Simulation summary

GGA-PBEsol gives ZnSiO3 (space group Ibam) (+0.5% uniaxial strain along [010]) an a-axis lattice constant of 9.343 angstrom, a cell parameter along the b axis of 10.97 angstrom, a c of 5.492 angstrom, a theoretical density of 3.338 g/cm^3, a mean NN distance of 1.691 angstrom and a shortest O–X distance (X in the first shell) of 1.629 angstrom. Measurements on unstrained ZnSiO3 (ilmenite, R-3) find a density of 5.253 g/cm³ (X-ray density, powder X-ray diffraction). GGA-PBEsol gives Ag$_3$Ni$_2$Co (space group Cm, monoclinic) a volume of 13.8 A^3/atom. GGA-PBEsol gives Na$_2$H$_2$OS (space group Pm, monoclinic) ([001] axis strained uniaxially by -0.8%) a volume of 13.8 A^3/atom. GGA-PBE gives Sb$_2$AsPO$_{10}$ (space group C2, monoclinic) ([001] axis strained uniaxially by -1.5%) a calculated direct gap E$_g$,dir of 2.263 eV. PBE+U predicts that BiCr$_2$FeO$_8$ (space group P$\bar{3}$m1, trigonal) has a total magnetic moment per atom of 0.42 Bohr magnetons per atom. SevenNet-0 (machine-learned potential) gives tetragonal thallium(I) pertechnetate a lowest optical phonon frequency at Γ (imaginary shown as negative) of 28.38 cm⁻¹. HSE06@PBE predicts that TaLaMg$_2$O$_6$ (space group R$\bar{3}$, rhombohedral) ((0001) in-plane biaxial strain of +1%) has a calculated direct gap E$_g$,dir of 5.991 eV. GGA-PBEsol gives AlScGa$_2$O$_6$ (space group R$\bar{3}$, rhombohedral) a compression modulus of 182 GPa.